Calculated properties

Formula  Symmetry  System  Theory  Result  measured
monoclinic ZnNaKP2O7  P2_1/c  ion: Na, by: vacancy, directions: 1  a learned potential (on structures that it relaxed and DFT didn't)  migration barrier for Na by vacancies along the easiest path, by a learned potential 1.50 eV  -
trigonal Ga35InSe36  P3m1  -  HSE06+D3  calculated band gap 1.8 eV  -
Y3ScO6  Ia-3  -  r2SCAN+rVV10  shear modulus 69 GPa; Young's modulus 181 GPa  -
orthorhombic Hf3B3C  Cmcm  -  DFT-r2SCAN  shear modulus 190 GPa; Young's modulus 447 GPa  -
orthorhombic V5B6  Cmmm  -  r2SCAN+rVV10  bulk modulus 294 GPa  -
AlN  F-43m  -  DFT-r2SCAN  calculated band gap 3.9 eV  band gap 5.34 eV (zincblende)
rhombohedral calcium hexafluoroplatinate(IV)  R-3  -  DFT-r2SCAN  shear modulus 14 GPa; Young's modulus 34 GPa  -
cubic Sc2MnO4  Fd-3m  -  DFT-HSE06  calculated band gap 4.5 eV  -